[GGA-PBEsol] diffusion of the pair of substitutional Ti and a vacancy on Al sites along the coincidence interface of Al3Sc(111) with Ta-terminated WC-type TaN(0001), matched at 1:4 surface cells, rotated by 0°, TaN strained by -1.6% and -1.6% (remark: the same calculation in r2SCAN missed its lab check; an idealized interface; not relaxed in its magnetic state): defect segregation energy with respect to bulk Al₃Sc (negative = bound) = 0.12 eV
[GGA-PBEsol] diffusion of the interstitial C along the coincidence interface of Al3Sc(111) with Ru(0001), matched at 3:13 surface cells, rotated by 16.1°, Ru strained by 2.7% and 2.7% (remark: the same calculation in r2SCAN missed its lab check; an idealized interface): defect segregation energy with respect to bulk Al₃Sc (negative = bound) = -0.65 eV